We ran TASK on Sb2SO6 in Ccce (cell parameters taken from Sb2SeO6) and found that its electron effective mass is 0.95 electron masses.
We ran SCAN+rVV10 on P in R-3m (under 6 GPa pressure) and found that its electron effective mass is 0.21 electron masses. Measurements on P (black phosphorus, Cmce) at ambient pressure find an electron mass of 0.33 m_e (single crystal, cyclotron mass, field perpendicular to ac plane, 10.4 meV, cyclotron resonance).
When ordered Cd0.5Zn0.5S0.75Se0.25 in R3m is calculated with DFT (PBEsol), the electron effective mass is 0.12 electron masses.
When CClN in Imm2 is calculated with DFT-LDA, the electron effective mass is 1.03 electron masses.
We ran DFT (PBEsol) on MgLi2PbS4 in I-42m and found that its electron effective mass is 0.30 electron masses.
We ran HSE06+D3(BJ) on C12H12Cl4N2Pd in P-1 and found that its electron effective mass is 1.03 electron masses.
When MgPbSeTe in P2/m is calculated with r2SCAN meta-GGA, the electron effective mass is 0.22 electron masses.
We ran PBEsol+D3(BJ) on CO2 in P42/mnm (under 1 GPa pressure) and found that its electron effective mass is 0.77 electron masses.
We ran HSE06 hybrid DFT on rhombohedral double perovskite TaBiBa2O6 (strained +1.2% in shear between [1-100] and [0001]) (remark: doubtful) and found that its electron effective mass is 0.48 electron masses.
We ran GLLB-SC on moissanite-6H (SiC) and found that its electron effective mass is 0.59 electron masses. Measurements on it find an electron mass of 0.61 m_e (6H).
We ran r2SCAN meta-GGA on Ge7S2SeTe4 in R3m ((0001)-plane biaxial strain: +1.6%, cell clamped out of plane) (remark: doubtful: the result may have an error that comes from the set-up or the analysis) and found that its electron effective mass is 0.27 electron masses.
We ran GLLB-SC on ordered Ge0.5Si0.5O2 in Fdd2 and found that its electron effective mass is 0.55 electron masses.
We ran DFT (PBEsol) on chalcopyrite LiGaTe2 in I-42d (remark: doubtful) and found that its electron effective mass is 0.50 electron masses.
We ran DFT-LDA on KRb2NF6 in Fm-3m and found that its electron effective mass is 1.68 electron masses.
We ran HSE06 hybrid DFT on Al4ZnAs4S in R3m (under biaxial strain of -1.2% in the (0001) plane) and found that its electron effective mass is 0.33 electron masses.
When ordered Hf0.5Zr0.5SnS4 in C2/m (under biaxial strain of -2.4% in the (001) plane) is calculated with r2SCAN meta-GGA, the electron effective mass is 0.43 electron masses.